Calculated properties

[GFN1-xTB (tight binding)] NbTiSe4 [P2/m], biaxially strained by +2% in the (001) plane, cell otherwise fixed (remark: doubtful: it relaxed to a cell whose proportions differ from the given one's by over 8%; without LO-TO splitting): highest Γ-point phonon frequency = 272 cm-1
[r²SCAN+rVV10] HgBi2F8 [C2/m]: average volume per atom = 15.0 Å³ per atom
[DFT-PBEsol] CuNaSe [Cmcm], external pressure of 8 GPa: theoretical smallest valence-to-conduction band gap at the same k-point = 1.733 eV
[DFT-PBEsol] ZrLi2Ag2O4 [C2/m]: static dielectric constant κ = 19.7